Li$_{2}$KF$_{3}$ (100) (I4/mmm), 7.5 Å slab / HSE / EA: 0.78 eV
wolframite-type MoMgO$_{4}$ (110) (P2/c), 10.9 Å slab / r²SCAN / EA: 4.60 eV